Computed values

rutile O$_{2}$Sn, substitutional aluminum on the tin site, charge +1, spin 1, about C1 symmetry, nucleus: Sn with 6 O at 2.02 to 2.24 Å, 2.24 Å from the atom with the most spin / DD-PBE0 on HSE06 geometries / net spin on the atom (in its Voronoi cell): -0.006 electrons
a-Ga$_{2}$O$_{3}$, O atom (bonded to 3 Ga; 3.45 Å from the defect) at an O vacancy (charge +2; the missing O was bonded to 3 Ga; nearest metals Ga at 2.4 Å, Ga at 2.5 Å, Ga at 2.6 Å, Ga at 3.5 Å and Ga at 3.5 Å) / r²SCAN (remark: not checked against measurements; a learned potential made the glass; includes a lasting rearrangement of the glass; without the cell's charged background, about 0.2 eV higher per unit of positive charge; with the core hole its sign may differ) / initial-state O 1s binding-energy shift (relative to its element's mean in the defect-free film): 1.01 eV / initial-state O 1s binding-energy shift (relative to the same atom without the defect): 0.17 eV
the gas-phase ion-pair formation e⁻ + LuOF → LuO⁺ + F⁻ + e⁻ / r2SCAN-D4//ωB97X-D3(BJ) (remark: not checked against measurements) / thermochemical threshold energy at 0 K: 9.33 eV
Rh in Fm-3m, No. 225, S_i at the pure edge dislocation, b = (1/2)⟨110⟩,, b = 1/2⟨110⟩, line direction ⟨112⟩, slip plane (111), defect spacing of 9.3 Å along the line / r2SCAN on PBEsol geometries (remark: this method missed its lab check in other metals) / binding energy to the dislocation (positive if they attract): 2.26 eV
amorphous InGaZnO4 of low density (4.75 g/cm³), O atom (bonded to 2 Ga and 1 Zn at 1.80 to 2.12 Å), defect-free, quenched sample 6 / r2SCAN with semicore states (remark: such values missed their lab check; a learned potential made the glass; the sign means little, as η is near 1) / quadrupole coupling C_Q of ¹⁷O: 5.35 MHz
gas-phase electron-impact dissociative ionization WOF$_{2}$ + e⁻ → O⁺ + WF$_{2}$ + 2e⁻ / PBE0-D3(BJ)//ωB97X-D3(BJ) (remark: not checked against measurements; a ground state's spin is unsure) / thermochemical threshold energy at 0 K: 21.23 eV
silanol-terminated SiO$_{2}$(101) in the α-cristobalite structure, α$_{OH}$ = 4.9 OH/nm² (single silanols only), reaction O-Hf(NEt2)3* + O → O-Hf(NEt2)2(NEtCHMe)* + OH (hydrogen abstraction by a radical; following O-H* + Hf(NEt2)4 → O-Hf(NEt2)3* + HNEt2; the grafted Hf is bonded to one O and one OH of the surface), 1.63 nm² surface cell / RPBE//r2SCAN+rVV10 (remark: not checked against measurements) / reaction energy (from the separated reactants to the separated products): -0.88 eV
aqueous reaction H2O + H14Si9 (SMILES [SiH2]1[SiH]2[SiH2][SiH]3[SiH2][SiH]1[SiH2][SiH]3[SiH2]2) → H16OSi9 (SMILES O[SiH]1[SiH2][SiH]2[SiH2][SiH]([SiH3])[SiH2][SiH]1[SiH2]2), 1 M undissociated species in pure water, implicit solvent only / ωB97M-V/SMD//B3LYP-D4 (remark: checked against only a few measurements) / Gibbs energy of reaction at 25 °C: -38.3 kJ/mol / electronic energy of reaction: -58.6 kJ/mol